Computed values

YSc3Zn8 (P3m1), neutral Zn monovacancy (site 4 of 4), pure-element reservoirs, 36-atom supercell; DFT (PBEsol); formation energy: 1.53 eV
CuCoSnS4 (Imma), Al atom occupying a Co lattice site, 1 in every 4 substituted; r²SCAN+rVV10 (remark: doubtful: it includes the strain energy of another functional's geometry); substitution energy: -1.97 eV
Th2S2SeH2, As substituting for Se in a sheet, 1 in 4; hybrid DFT (HSE06); calculated widest gap near the Fermi level: 2.564 eV; calculated gap between filled and empty levels: 0.665 eV; net spin moment of the cell: 1 μB; largest spin moment on one atom: 0.240 μB
Ta3TiC2Sn2 (P3m1), (11-20) surface, 6.4 Å film; DFT (r2SCAN); density of states within about 0.2 eV of the Fermi level: 0.467 states/eV per atom
V3Cr5 (P4/mmm), (110) surface plane, d_slab = 4.0 Å; DFT (PBEsol); surface energy: 3.36 J/m²
Al5PSb4 (R3m); DFT (r2SCAN); calculated smallest direct gap: 0.690 eV
ZrPt3S3Se5 (Pm); rVV10; calculated gap between filled and empty levels: 0.037 eV
CsAlTe2 (C2/c); hybrid DFT (HSE06); lattice constant a: 8.451 Å; lattice constant b: 13.46 Å; lattice constant c: 6.574 Å
AuCu2Sn3 (R-3c); DFT (r2SCAN); density of states within about 0.4 eV of the Fermi level: 0.322 states/eV per atom
SbFeO2F2 (C2/c), As substituting for O, 1 in 12; DFT (PBEsol) (remark: doubtful: the moment doesn't fit the electron count, so bands are partly filled on this k-mesh); net spin moment of the cell: 0.634 μB; largest spin moment on one atom: 3.758 μB
MnFe3Co (Imm2), (110) surface plane, d_slab = 4.0 Å; DFT (PBEsol) (remark: doubtful); mean distance to the nearest neighbour: 2.350 Å; distance between the film's outermost nuclei: 2.187 Å; shortest distance between two atoms: 2.312 Å
SrNbIr (P4/nmm), (100) surface plane, d_slab = 4.5 Å; MS-PBEl (remark: doubtful: it includes the strain energy of another functional's geometry); surface energy: 1.23 J/m²
β-MoB (Cmcm), (100) surface, 4.7 Å film; PBEsol+DMFT; calculated band gap: 0.00 eV [measured: bulk MoB (β, Cmcm): band gap 0 eV (metallic, no gap)]
Hf2Co3Si4 (P2_1/c); DFT (PBEsol); elastic Debye temperature: 497.1 K
GaAlAsSb (Pmc2_1), (010) surface plane, d_slab = 21.6 Å; hybrid DFT (HSE06); ionization potential: 5.00 eV
MgY2SiO6 (R-3), neutral Si monovacancy, pure-element reservoirs, 40-atom supercell; MACE-MPA-0 (machine-learned potential); formation energy: 12.89 eV
La3AuZn2 (P4/mmm), (110) surface plane, d_slab = 10.5 Å; r²SCAN+SOC (remark: doubtful: it includes the strain energy of another functional's geometry); surface energy: 0.84 J/m²
Ag7Sn3 (C2/m); DFT (PBEsol); volume: 18.7 Å³ per atom
LaCoNiGa5 (Imm2); r²SCAN+rVV10; density of states within about 0.4 eV of the Fermi level: 0.393 states/eV per atom; energy of mixing from LaCo2Ga5 and LaNi2Ga5 in the Immm structure: -4.603 meV/atom
Ca2SnBiO6 (R3), neutral H interstitial, 30-atom cell; hybrid DFT (HSE06); density of states within about 0.4 eV of the Fermi level: 0.013 states/eV per atom
B4N3P (Amm2), Si substituting for P, 1 in 8; MS-B86bl (remark: doubtful: it includes the strain energy of another functional's geometry); substitution energy: 2.75 eV
Ir4PtAl5 (P4/mmm), (110) surface plane, d_slab = 6.2 Å; hybrid DFT (HSE06); density of states within about 0.2 eV of the Fermi level: 0.387 states/eV per atom
4H-PbI2, 2D form, 1 ML; HSE06@PBE; electron affinity: 3.60 eV
NbTi5C6 (C2/m), (010) surface plane, d_slab = 4.6 Å; DFT (r2SCAN); density of states within about 0.2 eV of the Fermi level: 0.518 states/eV per atom
Ti5Au2Al (I4/mmm); r²SCAN+SOC (remark: doubtful: it includes the strain energy of another functional's geometry); formation energy: -0.39 eV per atom
Ga6Al2NP7 (Pm), neutral Ga monovacancy (site 2 of 6), pure-element reservoirs, 32-atom supercell; SG4 (remark: doubtful: it includes the strain energy of another functional's geometry); formation energy: 4.31 eV
Hf4SSe5Te2 (P3m1), neutral Se-on-Te antisite defect (site 1 of 2), 36-atom simulation cell; mTASK; density of states within about 0.4 eV of the Fermi level: 0.079 states/eV per atom
Cs2KI3 (P-3m1); SevenNet-0 (machine-learned potential); volume: 54.8 Å³ per atom
Zn4SSe2Te (R3m), (11-20) surface plane, d_slab = 4.0 Å; hybrid DFT (HSE06); ionization potential: 6.37 eV
TiPd4Au3 (C2/m), Cu atom occupying an Au lattice site (next to 4 Au and 8 Pd), 1 in every 12 substituted; hybrid DFT (HSE06) (remark: doubtful: it includes the strain energy of another functional's geometry); substitution energy: 0.00 eV
Fe7Co5Ni2 (P4/mmm); hybrid DFT (HSE06); formation energy: -0.37 eV per atom
Au3Zn (P-6m2), (11-20) surface, 8.7 Å film; hybrid DFT (HSE06); work function: 4.65 eV